DFT results

r²SCAN+rVV10 gives hydroxyl-terminated monoclinic ZrO₂(001) with 7.5 bridging OH/nm², loaded with 3.7 HF/nm² (1.07 nm² surface cell) an initial-state mean Bader charge of the surface oxygen atoms that go on to bond 1 added H of -1.25 e, a mean atoms-in-molecules (AIM) Bader charge after the modification for surface O having 1 added H in its coordination shell of -1.27 e, a ⟨d(O–Zr)⟩ of the intact back bonds before modification for surface O bonded to 1 of the added H atoms of 1.991 Å and a mean interatomic distance along intact O–Zr back bonds in the modified surface, for surface O binding 1 added H of 2.145 Å. r²SCAN+rVV10 predicts that Ge(111), with one H on each top Ge atom, after replacing 0.8 H per nm² by F (1.25 nm² cell) has an initial-state mean Bader charge of the surface germanium atoms that go on to bond 1 added F of 0.31 e, a mean atoms-in-molecules (AIM) Bader charge after the modification for surface Ge having 1 added F in its coordination shell of 0.66 e, a mean Ge–Ge back-bond length before modification, for back bonds that stay intact, surface Ge bonded to 1 of the added F of 2.438 Å and a mean Ge–Ge back-bond length after modification, intact back bonds of surface Ge bonded to 1 added F of 2.439 Å. r²SCAN+rVV10 gives initially bare amorphous Al2O3, after replacing 5.4 O per nm² by 2 F each (1.11 nm² cell) (remark: a rebuilt layer, which a real surface needn't reach; one patch of a glass that a learned potential made; the slab may be too thin) a mean Bader charge of lifted surface Al bonded to 2 F from the added atoms, before modification of 2.58 e, a Bader charge after modification (mean), lifted surface Al bonded to 2 added F of 2.61 e, a ⟨d(Al–O)⟩ before modification (unbroken back bonds, lifted surface Al bound to 2 added F) of 1.767 Å and a mean intact Al–O back-bond length after modification for a raised surface Al atom bound to 2 added F of 1.790 Å. r²SCAN+rVV10 predicts that initially bare W(110), after adsorbing 3.5 I per nm² (0.85 nm² cell) has an initial-state mean Bader charge of the surface tungsten atoms that go on to bond 1 added I of -0.07 e, a mean atoms-in-molecules (AIM) Bader charge after the modification for surface W having 1 added I in its coordination shell of 0.07 e, a mean W–W back-bond length before modification, for back bonds that stay intact, surface W bonded to 1 of the added I of 2.717 Å and a mean W–W back-bond length after modification, intact back bonds of surface W bonded to 1 added I of 2.726 Å. r²SCAN+rVV10 predicts that N adsorbed on clean NiAl(110), coverage 17.3 nm⁻² (0.92 nm² surface cell) (remark: a rebuilt layer, which a real surface needn't reach; r2SCAN+rVV10's magnetism here may be an artefact) has an initial-state mean Bader charge of the surface aluminum atoms that go on to bond 2 added N of 2.00 e and a ⟨d(Al–Ni)⟩ of the intact back bonds before modification for surface Al bonded to 2 of the added N atoms of 2.458 Å. r²SCAN+rVV10 gives 4H-SiC(0001̄) with one H on each top C atom, after adsorbing 6.1 HCl per nm² (0.98 nm² surface cell) (remark: a rebuilt layer, which a real surface needn't reach; on the hexagonally stacked one of this polytype's two terraces) a mean Bader charge of lifted surface Si bonded to 3 Cl from the added atoms, before modification of 2.91 e, a Bader charge after modification (mean), lifted surface Si bonded to 3 added Cl of 2.95 e, a ⟨d(Si–C)⟩ before modification (unbroken back bonds, lifted surface Si bound to 3 added Cl) of 1.873 Å and a mean intact Si–C back-bond length after modification for a raised surface Si atom bound to 3 added Cl of 1.855 Å. r²SCAN+rVV10 predicts that initially bare tetragonal SrTiO3(001), SrO-ended, after adsorbing 7.4 HF per nm² (1.21 nm² cell) (remark: a rebuilt layer, which a real surface needn't reach) has an initial-state mean Bader charge of the surface oxygen atoms that go on to bond 1 added H of -1.39 e, a mean atoms-in-molecules (AIM) Bader charge after the modification for surface O having 1 added H in its coordination shell of -1.38 e, a mean length of the intact back bonds to Sr, Ti before the modification (surface O bonded to 1 H of the added atoms) of 2.528 Å and a mean length of the intact back bonds to Sr, Ti after the modification (surface O bonded to 1 H of the added atoms) of 2.521 Å. r²SCAN+rVV10 gives hexagonal La₂O₃(0001) with 1.7 HCl nm⁻² adsorbed on the initially clean surface (1.20 nm² surface cell) an initial-state mean Bader charge of the surface lanthanum atoms that go on to bond 1 added Cl of 2.09 e, a mean atoms-in-molecules (AIM) Bader charge after the modification for surface La having 1 added Cl in its coordination shell of 2.10 e, a ⟨d(La–O)⟩ of the intact back bonds before modification for surface La bonded to 1 of the added Cl atoms of 2.535 Å and a mean interatomic distance along intact La–O back bonds in the modified surface, for surface La binding 1 added Cl of 2.561 Å. r²SCAN+rVV10 predicts that S adsorbed on clean ZrN(100), coverage 4.8 nm⁻² (0.84 nm² surface cell) (remark: a rebuilt layer, which a real surface needn't reach) has an initial-state mean Bader charge of the surface zirconium atoms that go on to bond 1 added S of 1.99 e, a mean atoms-in-molecules (AIM) Bader charge after the modification for surface Zr having 1 added S in its coordination shell of 2.21 e, a ⟨d(Zr–N)⟩ of the intact back bonds before modification for surface Zr bonded to 1 of the added S atoms of 2.268 Å and a mean interatomic distance along intact Zr–N back bonds in the modified surface, for surface Zr binding 1 added S of 2.300 Å. r²SCAN+rVV10 predicts that initially unpassivated gold (111) surface with chlorine adsorbed to an areal density of 20.6 atoms/nm² (0.87 nm² surface cell) (remark: a lower structure may exist; a rebuilt layer, which a real surface needn't reach) has an initial-state mean Bader charge of the surface gold atoms that go on to bond 1 added Cl of -0.01 e, a mean atoms-in-molecules (AIM) Bader charge after the modification for surface Au having 1 added Cl in its coordination shell of 0.13 e, a mean Au–Au back-bond length before modification, for back bonds that stay intact, surface Au bonded to 1 of the added Cl of 2.904 Å and a mean Au–Au back-bond length after modification, intact back bonds of surface Au bonded to 1 added Cl of 2.892 Å. r²SCAN+rVV10 predicts that initially bare GaAs(110), after adsorbing 4.4 HCl per nm² (1.35 nm² cell) has an initial-state mean Bader charge of the surface arsenic atoms that go on to bond 1 added H of -0.63 e, a mean atoms-in-molecules (AIM) Bader charge after the modification for surface As having 1 added H in its coordination shell of -0.30 e, a ⟨d(As–Ga)⟩ of the intact back bonds before modification for surface As bonded to 1 of the added H atoms of 2.435 Å and a mean interatomic distance along intact As–Ga back bonds in the modified surface, for surface As binding 1 added H of 2.439 Å. r²SCAN+rVV10 gives initially bare Si(100), with buckled dimers (p(2×2)), after adsorbing 8.5 I per nm² (1.18 nm² cell) (remark: a rebuilt layer, which a real surface needn't reach) an initial-state mean Bader charge of the surface silicon atoms that go on to bond 1 added I of -0.01 e, a mean atoms-in-molecules (AIM) Bader charge after the modification for surface Si having 1 added I in its coordination shell of 0.35 e, a mean Si–Si back-bond length before modification, for back bonds that stay intact, surface Si bonded to 1 of the added I of 2.359 Å and a mean Si–Si back-bond length after modification, intact back bonds of surface Si bonded to 1 added I of 2.378 Å. r²SCAN+rVV10 gives initially bare Si0.5Ge0.5(100), with buckled dimers (p(2×2)), after adsorbing 9.8 F per nm² (1.23 nm² cell) (remark: a rebuilt layer, which a real surface needn't reach; one random arrangement of the alloy) a mean Bader charge of lifted surface Si bonded to 3 F from the added atoms, before modification of 0.03 e. r²SCAN+rVV10 gives initially bare Ir(100), after adsorbing 13.6 F per nm² (1.18 nm² cell) an initial-state mean Bader charge of the surface iridium atoms that go on to bond 1 added F of -0.06 e, a mean atoms-in-molecules (AIM) Bader charge after the modification for surface Ir having 1 added F in its coordination shell of 0.44 e, a mean Ir–Ir back-bond length before modification, for back bonds that stay intact, surface Ir bonded to 1 of the added F of 2.673 Å and a mean Ir–Ir back-bond length after modification, intact back bonds of surface Ir bonded to 1 added F of 2.681 Å. r²SCAN+rVV10 gives a restructured α-cristobalite-phase SiO₂(101) with NH₂ present, after adsorbing 1.2 HF per square nanometre (1.63 nm² surface cell) (remark: the surface is metastable, as it has a lower form) a mean Bader charge of lifted surface N bonded to 1 H from the added atoms, before modification of -1.60 e and a Bader charge after modification (mean), lifted surface N bonded to 1 added H of -1.10 e. r²SCAN+rVV10 gives an otherwise bare Y₂O₃(111) slab in the bixbyite structure carrying 4.6 adsorbed HBr per nm² (1.94 nm² surface cell) (remark: a rebuilt layer, which a real surface needn't reach) an initial-state mean Bader charge of the surface oxygen atoms that go on to bond 1 added H of -1.46 e, a mean atoms-in-molecules (AIM) Bader charge after the modification for surface O having 1 added H in its coordination shell of -1.37 e, a ⟨d(O–Y)⟩ of the intact back bonds before modification for surface O bonded to 1 of the added H atoms of 2.206 Å and a mean interatomic distance along intact O–Y back bonds in the modified surface, for surface O binding 1 added H of 2.374 Å. r²SCAN+rVV10 gives initially bare rutile GeO2(110), after adsorbing 2.8 HBr per nm² (1.07 nm² cell) (remark: sensitive to the slab's thickness) an initial-state mean Bader charge of the surface oxygen atoms that go on to bond 1 added H of -1.23 e, a mean atoms-in-molecules (AIM) Bader charge after the modification for surface O having 1 added H in its coordination shell of -1.25 e, a ⟨d(O–Ge)⟩ of the intact back bonds before modification for surface O bonded to 1 of the added H atoms of 1.787 Å and a mean interatomic distance along intact O–Ge back bonds in the modified surface, for surface O binding 1 added H of 1.913 Å. r²SCAN+rVV10 predicts that a rearranged form of bare β-Ga2O3(010), after adsorbing 15.3 HCl per nm² (1.37 nm² cell) (remark: a rebuilt layer, which a real surface needn't reach) has an initial-state mean Bader charge of the surface oxygen atoms that go on to bond 1 added H of -1.28 e and a ⟨d(O–Ga)⟩ of the intact back bonds before modification for surface O bonded to 1 of the added H atoms of 1.911 Å. r²SCAN+rVV10 gives a hydroxylated MgO (111) facet (initially 13.1 bridging OH/nm²) at a surface uptake of 4.4 HCl/nm² (0.92 nm² surface cell) (remark: a rebuilt layer, which a real surface needn't reach) an initial-state mean Bader charge of the surface magnesium atoms that go on to bond 1 added Cl of 1.75 e, a mean atoms-in-molecules (AIM) Bader charge after the modification for surface Mg having 1 added Cl in its coordination shell of 1.74 e, a ⟨d(Mg–O)⟩ of the intact back bonds before modification for surface Mg bonded to 1 of the added Cl atoms of 2.067 Å and a mean interatomic distance along intact Mg–O back bonds in the modified surface, for surface Mg binding 1 added Cl of 2.052 Å. r²SCAN+rVV10 gives initially bare Nb(110), after adsorbing 4.3 Br per nm² (0.92 nm² cell) an initial-state mean Bader charge of the surface niobium atoms that go on to bond 1 added Br of -0.10 e, a mean atoms-in-molecules (AIM) Bader charge after the modification for surface Nb having 1 added Br in its coordination shell of 0.11 e, a mean Nb–Nb back-bond length before modification, for back bonds that stay intact, surface Nb bonded to 1 of the added Br of 2.827 Å and a mean Nb–Nb back-bond length after modification, intact back bonds of surface Nb bonded to 1 added Br of 2.835 Å. r²SCAN+rVV10 gives F-covered (30.6 per nm²) rearranged C54-TiSi₂(001), starting from the bare surface (1.57 nm² surface cell) (remark: a rebuilt layer, which a real surface needn't reach) a mean Bader charge of lifted surface Si bonded to 3 F from the added atoms, before modification of -0.62 e, an average length of the intact Si–Si back bonds before surface modification, for a lifted surface Si that binds 3 added F of 2.316 Å and a post-modification mean bond distance of intact back bonds to Si for lifted surface Si coordinated by 3 added F of 2.339 Å.